Computed values

compound; space group; theory; remark; magnetic moment [μB per atom]
Sr2YbTaO6; P21/c, no. 14; r²SCAN; the magnetic order is undecided; 0.00